crystal; symmetry; functional; theoretical band gap [eV]
CdHg2S2Se; Cmc21; PBE0-1/3; 2.07